Calculated properties

According to PBEsol, BST 50/50 (BaSrTi2O6) (space group P4/mmm) (remark: doubtful) has a hole mass (harmonic mean over directions) of 1.126 m_e. According to r²SCAN, β-tridymite silicon dioxide (+1.6% (10-10) biaxial strain) (remark: doubtful) has a hole mass (harmonic mean over directions) of 1.450 m_e and an energy relative to the unstrained cell of 6.348 meV/atom. According to PBEsol, K2WCuF6 (potassium tungsten copper fluoride) (space group Fm-3m) (remark: doubtful) has a hole mass (harmonic mean over directions) of 4.629 m_e. According to PBEsol, Ga2CS (space group R3m) has a hole mass (harmonic mean over directions) of 0.278 m_e, a shear modulus (Hill average) of 54.06 GPa, a Young's modulus (Hill average) of 136.8 GPa, an elastic constant C11 of 218.9 GPa and an elastic constant C12 of 69.74 GPa. At the PBEsol level, Sc3TaO7 (scandium tantalum oxide) (space group C2221) (biaxially strained by +1.6% in the (010) plane, cell otherwise fixed) shows a hole mass (harmonic mean over directions) of 1.531 m_e, an energy relative to the unstrained cell of 6.194 meV/atom and a mean in-plane stress, positive in tension of 5.628 GPa. According to r²SCAN, HgMg3S2Se2 (space group Pmm2) (remark: doubtful) has a hole mass (harmonic mean over directions) of 0.606 m_e. According to PBE+U, HfZr3O8 (hafnium zirconium oxide) (space group Cm) (remark: doubtful) has a hole mass (harmonic mean over directions) of 3.785 m_e. According to PBE, GeSiO4 (space group P2/c) (+2% (001) biaxial strain) (remark: doubtful) has a hole mass (harmonic mean over directions) of 1.352 m_e. According to LDA, half-Heusler ZrCoBi has a hole mass (harmonic mean over directions) of 1.159 m_e. According to rev-vdW-DF2, Pb3VPO8 (space group R3m) has a hole mass (harmonic mean over directions) of 1.814 m_e. According to PBEsol, SnPbO3 (tin lead oxide) (space group Amm2) (-3.6% (001) biaxial strain) has a hole mass (harmonic mean over directions) of 0.720 m_e, an energy relative to the unstrained cell of 34.27 meV/atom and a mean in-plane stress, positive in tension of -11.35 GPa. At the GLLB-SC level, defect chalcopyrite ZnGa2Se4 (space group I-4) (+2% biaxial strain in the (001) plane) shows a hole mass (harmonic mean over directions) of 0.542 m_e. According to r²SCAN, rock-salt lead sulphide (P = 2 GPa) has a hole mass (harmonic mean over directions) of 0.133 m_e and a melting point of 1568 K. When PbS (Fm-3m) at ambient pressure is measured, the hole mass is 0.1 m_e (approximate). When PbS (rocksalt, Fm-3m) at ambient pressure is measured, the melting point is 1119 °C. According to PBE+D3+SOC, CsCu3S2 (cesium copper sulfide) (space group P-3m1) (uniaxial strain ε = -3% along [1-100]) has a hole mass (harmonic mean over directions) of 0.717 m_e. At the optB88-vdW level, BiSbS3 (space group C2) (biaxially strained by +3% in the (001) plane, cell otherwise fixed) shows a hole mass (harmonic mean over directions) of 0.724 m_e. According to PBEsol, YAlSc8Ga2N12 (space group C2/m) (remark: doubtful: the gap is so narrow that the bands may be inverted) has a hole mass (harmonic mean over directions) of 0.329 m_e. At the PBEsol level, lithium bismuthate (LiBiO3) (space group R-3c) (biaxially strained by -3% in the (0001) plane, cell otherwise fixed) (remark: doubtful) shows a hole mass (harmonic mean over directions) of 2.636 m_e. At the PBE level, Hf3SnO8 (hafnium tin oxide) (space group P4/mmm) shows a hole mass (harmonic mean over directions) of 0.875 m_e. At the r²SCAN level, K2CuSb (potassium copper antimonide) (space group Cmcm) (biaxially strained by +2% in the (001) plane, cell otherwise fixed) shows a hole mass (harmonic mean over directions) of 1.365 m_e, an energy relative to the unstrained cell of 3.245 meV/atom and a mean in-plane stress, positive in tension of 0.847 GPa. According to LAK, Y6ScInN8 (space group P2/m) has a hole mass (harmonic mean over directions) of 0.508 m_e. According to r²SCAN, BaSi6N8 (space group Imm2) (strained +1.8% in shear between [001] and [010]) has a hole mass (harmonic mean over directions) of 1.687 m_e, an energy relative to the unstrained cell of 1.026 meV/atom and a shear stress of 1.523 GPa. According to r²SCAN, MgHg3Ge2Se8 (space group C2) (-0.8% biaxial strain in the (001) plane) has a hole mass (harmonic mean over directions) of 0.787 m_e. According to BLYP, Sc6InN7 (scandium indium nitride) (space group R-3m) (P = 6 GPa) has a hole mass (harmonic mean over directions) of 0.391 m_e. According to GFN1-xTB (tight binding), WMoS2Se2 (space group P3m1) (P = 1.5 GPa) has a hole mass (harmonic mean over directions) of 0.608 m_e. According to PBE+U, lithium orthotitanate (Li4TiO4) (space group Cmcm) (uniaxial strain ε = -1% along [001]) (remark: doubtful) has a hole mass (harmonic mean over directions) of 2.551 m_e. According to PBE, Mg3Zn5SSe7 (space group Pm) (-3% (010) biaxial strain) has a hole mass (harmonic mean over directions) of 0.367 m_e, an energy relative to the unstrained cell of 13.81 meV/atom and a mean in-plane stress, positive in tension of -2.961 GPa. At the PBE level, CuCd2GaS4 (copper cadmium gallium sulfide) (space group I-42m) shows a hole mass (harmonic mean over directions) of 0.382 m_e, a shear modulus (Hill average) of 23.81 GPa, a Young's modulus (Hill average) of 63.33 GPa, an elastic constant C11 of 79.36 GPa and an elastic constant C12 of 50.89 GPa. At the rVV10 level, stannous oxide (SnO) (space group Pmn21) (-2% (010) biaxial strain) shows a hole mass (harmonic mean over directions) of 0.935 m_e, an energy relative to the unstrained cell of 4.124 meV/atom and a mean in-plane stress, positive in tension of -1.583 GPa. According to PBEsol, Ba2SnTiO6 (barium tin titanium oxide) (space group P4mm) (strained +1.5% in shear between [001] and [100]) (remark: doubtful) has a hole mass (harmonic mean over directions) of 1.109 m_e. According to PBEsol, Ti2GeSiO8 (space group C2/m) (at the lattice parameters of Sn2GeSiO8) has a hole mass (harmonic mean over directions) of 1.711 m_e. According to LAK, SiGe (space group R-3m) (biaxially strained by +1.5% in the (0001) plane, cell otherwise fixed) has a hole mass (harmonic mean over directions) of 0.143 m_e. At the GFN1-xTB (tight binding) level, willemite-II Si3N4 (space group I-43d) (remark: doubtful) shows a hole mass (harmonic mean over directions) of 2.413 m_e.